Calculated properties

At the r2SCAN level, Ba3GaTiN4 (Cmcm) shows a cell volume per atom of 22.4 A^3/atom.
At the HSEsol level, LiAg2F6 (C2/c, monoclinic) shows a maximum atomic magnetic moment μ_max of 0.96 Bohr magnetons, a spontaneous magnetization of 0.00 T and a magnetic energy difference ΔE = E_other − E_FM (lowest-energy other order) of -68 meV per magnetic atom.
According to HSE06, K9Co7O16 (P2, monoclinic) has a calculated smallest direct band-gap energy E_g,dir of 2.38 eV and a volumetric mass density of 3.25 g/cm^3.
According to r2SCAN+DMFT at 600 K with J = 0.3 eV and a fixed double counting, paramagnetic, Zr3Co2Pd2Sn3 (I-4m2, tetragonal) (j: 0.3, double counting: fixed, bands: r2scan, kelvin: 600) has a charge gap of the paramagnetic DMFT solution of 0.0 eV, a largest persistent on-site moment along one axis in the paramagnetic DMFT solution of 0.66 Bohr magnetons and a largest unscreened (instantaneous) local moment along one axis within DMFT of 1.37 Bohr magnetons.
According to r2SCAN+rVV10, Y2BiO5 (P21/c) (no spin) has a cell volume per atom of 14.3 A^3/atom.
At the r2SCAN+rVV10 level, CuPd2F6 (P21/c, monoclinic) shows a G-modulus of 24 GPa and an E of 64 GPa.
At the r2SCAN level, Mn2Ga2C (P63/mmc, hexagonal) shows a volumetric mass density of 6.89 g/cm^3, an energy relative to competing phases of 83 meV per atom, a cohesive energy of the solid of 4.06 eV/atom and a total density of states (TDOS) at E_F of 0.37 per eV per atom.
According to r2SCAN, ScIn3O6 (P-1, triclinic) has a formation energy per atom of -2.34 eV/atom.